Computed values

compound  symmetry  theory  states at the Fermi level [per eV per atom]
ScHfIn  I4mm  r²SCAN  0.64
Fe$_{2}$AlGe  P4/mmm  r²SCAN  0.65